DFT (PBEsol) gives cubic CaO (calcium oxide) (Fm-3m, No. 225) (under uniaxial tension along [111], all other stress components relaxed) (remark: past the first instability in r2SCAN) a true tensile stress σ at ε = 50% of 52.3 GPa.
transition-state theory with Eckart tunneling on ωB97M-V//ωB97X-D3(BJ) predicts that the ligand-exchange pathway from TiI4 + Ga(CH3)3 to Ti(CH3)I3 + Ga(CH3)2I in the gas phase (remark: not checked against measurements) has a log10 P_rxn (per collision, T = 100 °C, high-pressure limit) of -7.7, a log10 P_rxn (per collision, T = 200 °C, high-pressure limit) of -7.2, a log10 P_rxn (per collision, T = 300 °C, high-pressure limit) of -6.8 and a log10 P_rxn (per collision, T = 400 °C, high-pressure limit) of -6.6.
r²SCAN+rVV10 gives the reaction O-SiH2I* + O → O-SiHI* + OH (hydrogen abstraction by a radical; following O-H* + SiH2I2 → O-SiH2I* + HI; the grafted Si is bonded to one O of the surface) on α-cristobalite SiO2(101) surface with 4.9 single silanol groups/nm² (simulation cell of area 1.63 nm²) (remark: not checked against measurements; a structure isn't fully relaxed) a reaction energy ΔE_r before product desorption, referenced to the separated reactants of -1.18 eV and a desorption energy of the gaseous byproduct of 0.44 eV.
DD-PBE0 on HSE06 geometries predicts that Ca on Ga's site in beta-Ga2O3 (C2/m) (charge +1, spin 1, on the Ga site with 6 O at a mean 2.00 Å, about C1 symmetry, nucleus: O with 3 Ga at 1.84 to 1.98 Å, 2.73 Å from the atom with the most spin) has an isotropic hyperfine parameter a for ¹⁷O of -9.48 MHz, an electron–nuclear dipolar coupling constant T for ¹⁷O (A∥ = A_iso + 2T) of -7.31 MHz, an eQV_zz/h at the ¹⁷O nucleus of 3.85 MHz and a ∫(ρ↑ − ρ↓) dV over the atom's Voronoi cell of 0.082 electrons.
r2SCAN meta-GGA predicts that Ar trapped at a vacancy of Al in TiAlN2 (I41/amd) (Ar next to 6 N and 3 Ti and 5 Al, one Ti atom moved from its own site to a site of Al) (remark: not checked against measurements; the small cell strains the interstitial, raising its energy; the lone vacancy reconstructs, with one Ti atom moved from its own site to a site of Al) has an interstitial Ar–vacancy binding energy without zero-point correction (positive = attractive) of 5.40 eV and a binding energy E_b between the vacancy and the Ar interstitial (zero-point vibrations included, positive if binding is favourable) of 5.40 eV.
r²SCAN on HSE06 geometries gives a complex of interstitial C and a substitutional vanadium impurity at the Si site in 4H-silicon carbide (4H polytype, charge +1, spin 1, on the quasi-cubic site of Si, about C3v symmetry, nucleus: C with 3 Si at 1.85 to 1.86 Å and 1 V at 1.97 Å, 1.97 Å from the atom with the most spin, mean of 3 alike) (remark: the ground state is unsure; in a test radical the isotropic part was over 25% off the all-electron value) a ¹³C Fermi contact term a of 3.13 MHz and a ¹³C anisotropic hyperfine parameter b (A∥ = a + 2b) of 4.02 MHz.
LDA on r²SCAN+rVV10 geometries predicts that a wurtzite GaN (0001) slab model (space group P63mc, 6 cation layers, no substrate) (2×2 slab model with a 35 Å² cross section, F⁻/H⁺ added to the positive/negative side, 1 per side) (remark: not checked against measurements; the relaxation didn't fully converge; unsure, as the film's gap is nearly or fully closed in r2SCAN+rVV10; without spin, though a triplet is lower in r2SCAN+rVV10; includes the effect of the field from its faces' net charge; it may have no barrier to the lower form; only metastable) has a slab energy in excess of the bulk crystal and free HF at 0 K, divided by the total area of both surfaces of 2.030 J/m2, a total energy minus the energies of bulk wurtzite (B4, P63mc) and isolated HF at 0 K of 371.0 meV per cation and an adsorption energy ΔE_ads of HF on the bare slab, normalized per pair of surface charges added (negative if stabilizing) of -5.229 eV.
r²SCAN on r²SCAN+rVV10 geometries gives an unsupported 8-cation-layer (011) slab cleaved from ferroelectric o-HfO2 (Pca21) (polar axis along c, 1 O replaced by NH on each surface per 37 Å² cell) (remark: not checked against measurements; includes the effect of the field from its faces' net charge; the bare film is only metastable; it may have no barrier to the lower form; only metastable) an E_sub per O replaced by NH (referenced to the clean slab, NH3 consumed, H2O formed, negative if favored) of 1.088 eV.
r²SCAN ΔSCF on r²SCAN+rVV10 geometries gives a surface O atom (bonded to H and 3 In; 0.7 Å below the adsorbate-free surface's top heavy atom) beside reacted HCl (split into Cl (on In) and H (on O)) on fluorinated bixbyite In2O3(111) surface (3.4 bridging F/nm²) (adsorbed at a surface density of 0.56 × 10¹⁴ per cm²) (remark: its lab check passed, but had no case like this; other products may be lower) an O 1s core-level binding energy (CLBE, from the surface's pre-adsorption vacuum level, aligned to one measured peak) of 538.18 eV, an O 1s BE shift from the substrate signal of 2.79 eV, an O 1s BE shift from the substrate line (initial-state part only) of 1.80 eV and a ΔBE_final(O 1s) vs. substrate peak of 0.99 eV.
transition-state theory on r²SCAN+rVV10 gives a single Al atom adsorbed at the B step edge (triangular microfacet) of Ir(111) (remark: this method missed its lab check on barriers; the program warned about an electronic state) a hopping rate per path for step descent at 25 °C of 3.4e+07 s⁻¹, a hopping rate per path for step descent at 100 °C of 3.5e+08 s⁻¹, a hopping rate per path for step descent at 250 °C of 5e+09 s⁻¹ and a hopping rate per path for step descent at 400 °C of 2.2e+10 s⁻¹.
B3LYP-D4/C-PCM predicts that the first transition state in the aqueous cleavage of the Si-O bond of Si(CH3)2(OH)-OSi(OH)3 (a cluster model of a low-k organosilicate) by OH⁻ with N(CH3)4⁺ (3 further explicit waters, etchant at 1 mol/L, its parts already together, associative path; at this point: Si-O forms and H transfer) has a Si–O distance to the leaving group of 1.677 Å, an unsigned wavenumber of the imaginary mode of 148 cm⁻¹, a Si···O distance for the bond being formed of 2.296 Å and an angle between the incoming and leaving groups at the reaction center of 81 degrees.
r²SCAN+rVV10 predicts that the etch step *Ti + *OH + HF(g) → *Ti-F + H2O(g) (HF turning OH into H2O, with its F going to Ti) on hydroxylated tetragonal SrTiO3(001), SrO termination, with 3.3 and 3.3 nm⁻² of two-Sr-bridging and lattice OH, respectively (cell area 1.21 nm²) (remark: the surface is metastable, as it has a lower form) has an equilibrium length of the newly formed Ti-F bond in the optimized product structure of 2.12 Å.
LAK on r²SCAN geometries gives a Ga atom (bonded to 4 O; 2.98 Å from the defect) at an O vacancy with two H 4.0 and 5.8 Å away (charge +2; as one H on metal and a hydroxyl; the missing O was bonded to 3 Ga; the metals nearest to the vacant site are Ga at 2.1 Å, Ga at 2.2 Å, Ga at 2.6 Å, Ga at 2.8 Å and Ga at 3.0 Å) in amorphous In-Ga oxide (In:Ga = 1:5) (remark: such values missed their lab check; a learned potential made the glass; includes a lasting rearrangement of the glass; the sign means little, as η is near 1) a ⁷¹Ga quadrupolar coupling constant C_Q of -18.8 MHz.
PBEsol on rescaled r²SCAN geometries predicts that the O-S pair (interstitial O and S on Ru's site) in Ru (P63/mmc) (96-site supercell, 2.07 Å apart, sharing no host neighbours, O beside 3 Ru) (remark: not checked against measurements; the interaction reaches far, so further shells and periodic images may matter) has a binding energy (positive for attraction) of 1.344 eV.
r2SCAN meta-GGA gives an In atom (with a share of the trapped electrons; neighbours O at 2.16, 2.18, 2.18 and 2.21 Å; nearest metal In at 2.83 Å; 2.98 Å from the defect) at interstitial H (charge -1; as a hydroxyl; nearest metals In at 2.8 Å, In at 2.9 Å, Ga at 2.9 Å, In at 3.0 Å and In at 3.1 Å) in indium gallium oxide (amorphous, 2 In per 1 Ga) (remark: such values missed their lab check, which had only other elements; a learned potential made the glass; metals trap two of the electrons, and in HSE06 such forms are almost never as stable as charge +1; includes a lasting rearrangement of the glass) a nuclear quadrupole interaction constant C_Q(¹¹⁵In) of 229 MHz and a η_Q of 0.66.
ωB97X-D3(BJ) gives the transition state of the gas-phase protolysis Pt(MeCp)(CH3)2Cl + HCl → Pt(MeCp)(CH3)Cl2 + CH4 (elementary reaction 1 of 2 in the spin-singlet route) an imag. freq. (abs. value) of 545 cm⁻¹, an additional inter-reactant Pt–H bond distance of 1.95 Å, a Mayer bond order of the additional Pt–H bond between the two reactants of 0.17 and a Hirshfeld fragment charge (first reactant) of 0.45 e.